Calculated properties

Formula, System, Functional, Remark, Bulk-referenced electron affinity (average of the two surfaces) [eV]
"m-ZrO₂ (010) slab in vacuum (P21/c, 6 cation layers)", clean slab, r2SCAN+rVV10, not checked against measurements; the k-mesh can miss a band edge, 3.94